Mg6PdIn5 in Cmmm by DFT (r2SCAN) => wavelength of the reflectance dip 650 nm, reflectivity at the dip wavelength 74 %
PtCu₄Zn₅ in No. 123 by DFT (r2SCAN) => wavelength of the reflectance dip 460 nm, reflectivity at the dip wavelength 35 %
Y2MgGa in P4/mmm by DFT (r2SCAN) => wavelength of the reflectance dip 510 nm, reflectivity at the dip wavelength 50 %
Au₂HfAl in No. 194 by DFT (r2SCAN) => wavelength of the reflectance dip 450 nm, reflectivity at the dip wavelength 42 %
YMg₂Rh₂ in No. 127 by DFT (r2SCAN) => wavelength of the reflectance dip 730 nm, reflectivity at the dip wavelength 48 %
hcp Hf by DFT (r2SCAN) => wavelength of the reflectance dip 740 nm, reflectivity at the dip wavelength 52 %
SrAu₄Sn in No. 216 by DFT (r2SCAN) => wavelength of the reflectance dip 700 nm, reflectivity at the dip wavelength 45 %
NiAu₂Zn₅ in No. 139 by DFT (r2SCAN) => wavelength of the reflectance dip 580 nm, reflectivity at the dip wavelength 54 %
NdPdP in P63/mmc by DFT (r2SCAN) => wavelength of the reflectance dip 430 nm, reflectivity at the dip wavelength 33 %
Ag₁₂In₃Sn in No. 123 by DFT (r2SCAN) => wavelength of the reflectance dip 440 nm, reflectivity at the dip wavelength 62 %
YZr2N3 in P-3m1 by DFT (r2SCAN) => wavelength of the reflectance dip 420 nm, reflectivity at the dip wavelength 9 %
Rh₄Pd in No. 71 by DFT (r2SCAN) => wavelength of the reflectance dip 410 nm, reflectivity at the dip wavelength 75 %